La3RuPt2In3 (P-62m), pair: Pt Ru; PET-MAD, in a cluster expansion on structures that the potential relaxed and DFT didn't (remark: not scaled to DFT); DFT-scaled ordering energy (ML potential cluster expansion) 22 meV per atom